DFT results

## near-interface N–H complex (N on the Si site) in HfO2/Si(001), interface 2 (lower Si(001) face in contact with HfO2), 8.2 Å into the Si
HSE06 results
remark: one site in one model; the passivant doesn't stay bonded at the defect; not checked against measurements
binding energy (positive = bound) relative to interstitial H located 7.9 Å into the Si, with the Fermi level at the Si valence band maximum: 1.09 eV
binding energy relative to interstitial H at a depth of 7.9 Å in the Si (positive if bound) with the Fermi level at Si midgap: 2.03 eV
binding energy relative to interstitial H at a depth of 7.9 Å in the Si (positive if bound) with the Fermi level at the Si conduction band minimum: 1.77 eV